DFT results

orthorhombic Fe7PdB4 (space group #38), long dopant–dopant distance; HSEsol; N(E) within ~0.4 eV of E_F 0.305 states/eV per atom; spin polarization around the Fermi energy -23.04 %; total magnetic moment per cell 36.87 μB; largest single-site spin moment (m_max) 2.983 μB
tetragonal BaCa6Mg2 (space group #123); optPBE-vdW; N(E) within ~0.4 eV of E_F 1.245 states/eV per atom